With r2SCAN, we obtain for Sr2TeF2 (space group I4/mmm) a vibrational contribution to the free energy at 50 K of 30 meV atom⁻¹, a vibrational contribution to the free energy at 100 K of 26 meV atom⁻¹, a vibrational contribution to the free energy at 200 K of 6 meV atom⁻¹, a vibrational contribution to the free energy at 298 K of -25 meV atom⁻¹, a vibrational contribution to the free energy at 600 K of -163 meV atom⁻¹ and a vibrational contribution to the free energy at 1000 K of -405 meV atom⁻¹. Calculations on AuAl (space group Pnma, No. 62) with r2SCAN yield a vibrational contribution to the free energy at 50 K of 29 meV atom⁻¹, a vibrational contribution to the free energy at 100 K of 24 meV atom⁻¹, a vibrational contribution to the free energy at 200 K of 1 meV atom⁻¹, a vibrational contribution to the free energy at 298 K of -32 meV atom⁻¹, a vibrational contribution to the free energy at 600 K of -177 meV atom⁻¹ and a vibrational contribution to the free energy at 1000 K of -429 meV atom⁻¹. With r2SCAN+U, we obtain for orthorhombic perovskite samarium orthoferrite a vibrational contribution to the free energy at 50 K of 60 meV atom⁻¹, a vibrational contribution to the free energy at 100 K of 58 meV atom⁻¹, a vibrational contribution to the free energy at 200 K of 49 meV atom⁻¹, a vibrational contribution to the free energy at 298 K of 32 meV atom⁻¹, a vibrational contribution to the free energy at 600 K of -59 meV atom⁻¹ and a vibrational contribution to the free energy at 1000 K of -235 meV atom⁻¹. With r2SCAN, we obtain for Ba10TiRu4O20 (space group Fmm2, No. 42) a vibrational contribution to the free energy at 50 K of 48 meV atom⁻¹, a vibrational contribution to the free energy at 100 K of 46 meV atom⁻¹, a vibrational contribution to the free energy at 200 K of 33 meV atom⁻¹, a vibrational contribution to the free energy at 298 K of 11 meV atom⁻¹, a vibrational contribution to the free energy at 600 K of -97 meV atom⁻¹ and a vibrational contribution to the free energy at 1000 K of -297 meV atom⁻¹. With r2SCAN+rVV10, we obtain for BaGe2As2 (space group P4_2mc, No. 105) a vibrational contribution to the free energy at 50 K of 26 meV atom⁻¹, a vibrational contribution to the free energy at 100 K of 21 meV atom⁻¹, a vibrational contribution to the free energy at 200 K of -2 meV atom⁻¹, a vibrational contribution to the free energy at 298 K of -37 meV atom⁻¹, a vibrational contribution to the free energy at 600 K of -185 meV atom⁻¹ and a vibrational contribution to the free energy at 1000 K of -442 meV atom⁻¹. With r2SCAN, we obtain for CaMg3(CO3)4 (space group R32, No. 155) a vibrational contribution to the free energy at 50 K of 108 meV atom⁻¹, a vibrational contribution to the free energy at 100 K of 108 meV atom⁻¹, a vibrational contribution to the free energy at 200 K of 101 meV atom⁻¹, a vibrational contribution to the free energy at 298 K of 89 meV atom⁻¹, a vibrational contribution to the free energy at 600 K of 22 meV atom⁻¹ and a vibrational contribution to the free energy at 1000 K of -115 meV atom⁻¹. With r2SCAN, we obtain for Zn2Sn2As3N (space group C2) a vibrational contribution to the free energy at 50 K of 36 meV atom⁻¹, a vibrational contribution to the free energy at 100 K of 32 meV atom⁻¹, a vibrational contribution to the free energy at 200 K of 13 meV atom⁻¹, a vibrational contribution to the free energy at 298 K of -16 meV atom⁻¹, a vibrational contribution to the free energy at 600 K of -146 meV atom⁻¹ and a vibrational contribution to the free energy at 1000 K of -377 meV atom⁻¹. With r2SCAN, we obtain for K2Cd2O3 (space group P2_1/c, No. 14) a vibrational contribution to the free energy at 50 K of 39 meV atom⁻¹, a vibrational contribution to the free energy at 100 K of 34 meV atom⁻¹, a vibrational contribution to the free energy at 200 K of 16 meV atom⁻¹, a vibrational contribution to the free energy at 298 K of -13 meV atom⁻¹, a vibrational contribution to the free energy at 600 K of -142 meV atom⁻¹ and a vibrational contribution to the free energy at 1000 K of -371 meV atom⁻¹. Calculations on EuMnSbF (space group P4/nmm, No. 129) with r2SCAN yield a vibrational contribution to the free energy at 50 K of 27 meV atom⁻¹, a vibrational contribution to the free energy at 100 K of 22 meV atom⁻¹, a vibrational contribution to the free energy at 200 K of -1 meV atom⁻¹, a vibrational contribution to the free energy at 298 K of -34 meV atom⁻¹, a vibrational contribution to the free energy at 600 K of -181 meV atom⁻¹ and a vibrational contribution to the free energy at 1000 K of -434 meV atom⁻¹. With r2SCAN+U, we obtain for BaSm2NiO5 (space group Immm) a vibrational contribution to the free energy at 50 K of 50 meV atom⁻¹, a vibrational contribution to the free energy at 100 K of 47 meV atom⁻¹, a vibrational contribution to the free energy at 200 K of 34 meV atom⁻¹, a vibrational contribution to the free energy at 298 K of 12 meV atom⁻¹, a vibrational contribution to the free energy at 600 K of -96 meV atom⁻¹ and a vibrational contribution to the free energy at 1000 K of -295 meV atom⁻¹. With r2SCAN, we obtain for ScZr3F15 (space group R-3c, No. 167) a vibrational contribution to the free energy at 50 K of 56 meV atom⁻¹, a vibrational contribution to the free energy at 100 K of 54 meV atom⁻¹, a vibrational contribution to the free energy at 200 K of 44 meV atom⁻¹, a vibrational contribution to the free energy at 298 K of 26 meV atom⁻¹, a vibrational contribution to the free energy at 600 K of -68 meV atom⁻¹ and a vibrational contribution to the free energy at 1000 K of -249 meV atom⁻¹. With r2SCAN, we obtain for ZnScAlS4 (space group Imma) a vibrational contribution to the free energy at 50 K of 44 meV atom⁻¹, a vibrational contribution to the free energy at 100 K of 42 meV atom⁻¹, a vibrational contribution to the free energy at 200 K of 29 meV atom⁻¹, a vibrational contribution to the free energy at 298 K of 7 meV atom⁻¹, a vibrational contribution to the free energy at 600 K of -102 meV atom⁻¹ and a vibrational contribution to the free energy at 1000 K of -304 meV atom⁻¹. Calculations on Ba2SrSeO6 (space group Fm-3m, No. 225) with r2SCAN yield a vibrational contribution to the free energy at 50 K of 58 meV atom⁻¹, a vibrational contribution to the free energy at 100 K of 55 meV atom⁻¹, a vibrational contribution to the free energy at 200 K of 42 meV atom⁻¹, a vibrational contribution to the free energy at 298 K of 21 meV atom⁻¹, a vibrational contribution to the free energy at 600 K of -81 meV atom⁻¹ and a vibrational contribution to the free energy at 1000 K of -272 meV atom⁻¹. With r2SCAN, we obtain for YBi2InO6 (space group P2_1/c, No. 14) a vibrational contribution to the free energy at 50 K of 50 meV atom⁻¹, a vibrational contribution to the free energy at 100 K of 47 meV atom⁻¹, a vibrational contribution to the free energy at 200 K of 33 meV atom⁻¹, a vibrational contribution to the free energy at 298 K of 11 meV atom⁻¹, a vibrational contribution to the free energy at 600 K of -97 meV atom⁻¹ and a vibrational contribution to the free energy at 1000 K of -298 meV atom⁻¹. Calculations on Ni3Si (trinickel silicide) (space group Pm-3m, No. 221) with r2SCAN yield a vibrational contribution to the free energy at 50 K of 43 meV atom⁻¹, a vibrational contribution to the free energy at 100 K of 42 meV atom⁻¹, a vibrational contribution to the free energy at 200 K of 30 meV atom⁻¹, a vibrational contribution to the free energy at 298 K of 9 meV atom⁻¹, a vibrational contribution to the free energy at 600 K of -98 meV atom⁻¹ and a vibrational contribution to the free energy at 1000 K of -297 meV atom⁻¹. With r2SCAN, we obtain for ZrB12 (zirconium dodecaboride) (space group Fm-3m, No. 225) a vibrational contribution to the free energy at 50 K of 119 meV atom⁻¹, a vibrational contribution to the free energy at 100 K of 118 meV atom⁻¹, a vibrational contribution to the free energy at 200 K of 115 meV atom⁻¹, a vibrational contribution to the free energy at 298 K of 108 meV atom⁻¹, a vibrational contribution to the free energy at 600 K of 61 meV atom⁻¹ and a vibrational contribution to the free energy at 1000 K of -49 meV atom⁻¹.